1. V_O–S complex near the a-HfO2/a-InGaZnO4 interface, 5.7 Å deep in a-HfO2, measured from interface 1: TASK (remark: one site in one model; one charge is only metastable; the passivant doesn't stay bonded at the defect; includes a wider rearrangement of the stack; an unsure charge correction; its depth differs with its charge; the same calculation in HSE06 missed its lab check) transition level above valence band of amorphous InGaZnO4 (+6/+5) 2.91 eV